First-principles data

Task: estimate the GGA-PBEsol result for Al4Ti3 (No. 12).
Answer: mean distance between the Ti site and its first-shell neighbors 2.808 angstrom